DFT results

## In2MnZnF6 [No. 225], -3% axial strain along [110] at fixed cross-section
HSEsol results
calculated energy gap: 3.5 eV